Calculated properties

Q: What does HSE06 give for a (010)-oriented surface of monoclinic Mg2HgSe3 in Cc (outermost layer MgHgSe2, subsurface Mg2Se2, from the bulk band edges)?
A: The E_vac − E_VBM is 6.64 eV.

Task: estimate the r2SCAN result for a (10-10)-oriented surface of hexagonal SrBi2O6 in P63/mcm (outermost layer a half layer of SrO2, subsurface Bi, from the bulk band edges).
Answer: E_vac − E_VBM 7.54 eV

Task: estimate the r2SCAN result for a (102)-oriented surface of chalcopyrite AgAlS2 (outermost layer S, subsurface Ag2Al2S2, from the bulk band edges).
Answer: E_vac − E_VBM 6.42 eV

Task: estimate the r2SCAN result for a (120)-oriented surface of tetragonal Nb9O21(PO4) in I-4 (outermost layer O, subsurface O, O, O and O, from the bulk band edges).
Answer: E_vac − E_VBM 8.54 eV